Simulation summary

| formula | space group | system | theory | nearest-neighbour O–F distance, charge state +2 [angstrom] | nearest-neighbour O–F distance, charge state +1 [angstrom] | nearest-neighbour O–F distance, charge state 0 [angstrom] | nearest-neighbour O–Al distance, charge state -1 [angstrom] |
|---|---|---|---|---|---|---|---|
| α-AlF3 | R-3c | interstitial O | DD-RSH-CAM | 1.20 | 1.27 | 1.36 | 1.73 |